Computed values

CuGa2Ir2MnTi2 (P-4m2, tetragonal); HISS; cell volume per atom: 13.5 Å3/atom
magnesium orthotitanate (Pbam, orthorhombic); DFT-HSE06; cell volume per atom: 10.1 Å3/atom
ordered Mg0.25Hg0.75S (I-42m, tetragonal); DFT-r2SCAN; lowest optical-branch frequency at the BZ center (negative for an imaginary mode): 25.53 cm-1
Cd6SSe5 (C2/m); DFT-r2SCAN; formation energy: -0.67 eV/atom
BrI2Lu (P2_1/m, monoclinic); DFT-r2SCAN; cell volume per atom: 39.6 Å3/atom
Co2La2PbSi (P4mm, tetragonal), on the lattice of La2Co2GeSi; DFT-r2SCAN; lowest optical-branch frequency at the BZ center (negative for an imaginary mode): 80.53 cm-1
BaCuGaPd (R3m, rhombohedral), +3% biaxial strain in the (0001) plane; PET-OMAD-S (machine-learned potential); cell volume per atom: 23.6 Å3/atom
LiNa2S3SbSe (Cm, monoclinic); DFT-PBEsol; cell volume per atom: 22.7 Å3/atom
GaN4Sc2Y (C2/m, monoclinic), on the lattice of Sc2InGaN4; HISS; theoretical bandgap: 2.13 eV
RuRhAl (Cmcm), on the lattice of RuCoAl; DFT-HSE06; lowest optical-branch frequency at the BZ center (negative for an imaginary mode): -92.17 cm-1
LaNiGe (P-6m2); DFT-PBEsol; formation energy: -0.72 eV/atom
HgSeTe2Zn2 (Imm2, orthorhombic), +0.5% uniaxial strain along [010]; PET-MAD-S 1.6+D3(BJ) (machine-learned potential) (remark: without LO-TO splitting); maximum zone-center phonon frequency (no LO-TO splitting): 200 cm-1
Al2As3B3Sb2 (Imm2, orthorhombic), at 16 GPa; DFT-PBEsol; cell volume per atom: 16.3 Å3/atom
V2PdN (P63/mmc); DFT (LDA); mean density of states in a window of roughly ±0.2 eV centred on EF: 0.656 states/eV per atom
AlCuZr (P-6m2, hexagonal); rev-vdW-DF2; formation energy: -0.40 eV/atom
CuAlSnTe4 (I-4); DFT-r2SCAN; CBM effective mass: 0.39 m₀
BHg2KS2Se2 (Pmn2_1, orthorhombic); SevenNet-l3i5 (machine-learned potential); bulk modulus: 37 GPa
LaRuSn (P4/nmm, tetragonal); DFT-PBEsol; intrinsic resistivity at 300 K: 96.6 μΩ-cm
CaIn2PbBr6 (R3), +3% uniaxial strain along [0001]; DFT-r2SCAN; length of lattice vector a: 7.956 Å; lattice parameter c: 20.45 Å; ρ: 4.250 g cm⁻³; average nearest-neighbor distance: 2.989 Å; minimum distance from Pb to its nearest neighbors: 3.008 Å; longest Pb bond length in the first coordination shell: 3.053 Å
ordered Mg0.5Hg0.5S (R-3m, rhombohedral); DFT-r2SCAN; cell volume per atom: 24.1 Å3/atom
MnPb2 (I4/mcm, tetragonal), +4.5% shear strain between [110] and [001]; DFT-r2SCAN (remark: without LO-TO splitting); maximum zone-center phonon frequency (no LO-TO splitting): 162 cm-1
Hg3ZnTe4 (Pm), -3.6% uniaxial strain along [100]; PET-MAD-S 1.6+D3(BJ) (machine-learned potential); lowest optical-branch frequency at the BZ center (negative for an imaginary mode): 16.31 cm-1
Al4BAs3Bi2 (R3m); HSE12; theoretical bandgap: 0.00 eV
HfO8PbSi2 (I-4m2, tetragonal); PET-OMat-S (machine-learned potential); modulus of rigidity (Hill average): 78.74 GPa; VRH Young's modulus: 204.7 GPa; elastic tensor component C11: 306.2 GPa; elastic tensor component C12: 37.08 GPa; elastic tensor component C13: 125.1 GPa; elastic tensor component C33: 393.1 GPa